Simulation summary

| compound | symmetry | case | method | result |
|---|---|---|---|---|
| Ag2MnSnS4 | Pmn21 | - | r²SCAN | electron effective mass along [001] 0.25 m0; effective electron mass in the a direction 0.26 m0; me* along b 0.30 m0 |
| Nb8PdSi2Sb4 | No. 121 | - | r²SCAN | average atomic basin volume of niobium from Bader analysis 15.7 Å³; average atomic basin volume of palladium from Bader analysis 20.3 Å³; average atomic basin volume of silicon from Bader analysis 15.5 Å³; average atomic basin volume of antimony from Bader analysis 24.5 Å³ |
| Na2H2S | No. 139 | - | r²SCAN | electron effective mass mn* (density of states) 1.3 m0; NC (300 K) 3.5e+19 cm^-3; E_CB2 − E_CB1 1.55 eV; hole mass 2.1 m0; hole DOS effective mass 13 m0; Nv at 300 K 1.1e+21 cm^-3 |
| Li6RuN4 | P42/nmc | - | r²SCAN | hole effective mass in the ab plane 2.8 m0; hole effective mass along c 9.6 m0 |
| Ba2RhZn3Sn4 | No. 115 | 119Sn Mössbauer spectrum | r²SCAN | mean isomer shift δ with respect to CaSnO3 or SnO2 2.05 mm/s |
| YPdAl11 | No. 12 | - | r²SCAN | average atomic basin volume of yttrium from Bader analysis 16.8 Å³; average atomic basin volume of palladium from Bader analysis 27.9 Å³; average atomic basin volume of aluminum from Bader analysis 16.0 Å³ |
| Ti2Rh2In | No. 127 | - | r²SCAN | interband part of Im ε(ω) at a photon energy of 0.5 eV 65; interband part of Im ε(ω) at a photon energy of 0.75 eV 47; interband part of Im ε(ω) at a photon energy of 1 eV 36; interband part of Im ε(ω) at a photon energy of 1.25 eV 26; interband part of Im ε(ω) at a photon energy of 1.5 eV 28; interband part of Im ε(ω) at a photon energy of 2 eV 29 |
| Mg2GeSiN4 | Pmn21 | - | r2SCAN shifted to the HSE06 gap | direct optical absorption onset E_onset at 1 μm⁻¹ 4.28 eV; theoretical E_onset − Eg 0.31 eV; direct optical absorption onset E_onset at 10 μm⁻¹ 5.32 eV; linear absorption coefficient (direct transitions, 589 nm) 0.00 per μm; photovoltaic efficiency limit of a 0.5 μm film from direct optical transitions 0.0 % |
| Ta4CrRu3 | P4/mmm | - | r²SCAN | interband part of Im ε(ω) at a photon energy of 0.5 eV 67; interband part of Im ε(ω) at a photon energy of 0.75 eV 40; interband part of Im ε(ω) at a photon energy of 1 eV 28; interband part of Im ε(ω) at a photon energy of 1.25 eV 28; interband part of Im ε(ω) at a photon energy of 1.5 eV 28; interband part of Im ε(ω) at a photon energy of 2 eV 26 |
| La3N2Br | No. 194 | - | r²SCAN | average atomic basin volume of lanthanum from Bader analysis 22.4 Å³; average atomic basin volume of nitrogen from Bader analysis 16.2 Å³; average atomic basin volume of bromine from Bader analysis 31.6 Å³ |
| Tl3Bi3NpS8 | R-3m | 237Np Mössbauer spectrum | r2SCAN+rVV10 | chemical isomer shift of neptunium with respect to NpAl2 -6 mm/s |
| NaFeS2 | C2/m | - | r2SCAN+rVV10 | ΔHf -0.88 eV/atom |
| Ni2Ir | No. 63 | - | r²SCAN | DOS(EF) (with SOC) 1.32 per eV per atom; cohesive energy including spin-orbit coupling 5.10 eV/atom |
| Ni5AsSe2 | No. 139 | - | r2SCAN+rVV10 | K 55.6 GPa |
| Ca2PdAlO6 | No. 14 | - | r²SCAN | shortest Al–O bond length 1.89 Å; shortest Pd–O bond length 1.97 Å; shortest Ca–O bond length 2.30 Å |
| RbFeNbSe3 | P21/m | - | r2SCAN shifted to the HSE06 gap | refractive index extrapolated to infinite wavelength 3.47; clamped-ion dielectric permittivity ε(∞) 12.0; n(589 nm) 2.85; Δn(λ → ∞) 1.357; birefringence at 589 nm 0.208; direct optical absorption onset E_onset at 1 μm⁻¹ 0.74 eV |